crystal & space group & functional & smallest first-neighbour distance of chlorine [angstrom] & longest Cl–neighbour distance in the first coordination sphere [angstrom] \\
\hline
C6Cl2N2S4 & No. 14 & r2SCAN+D3(BJ) & 1.715 & 1.715 \\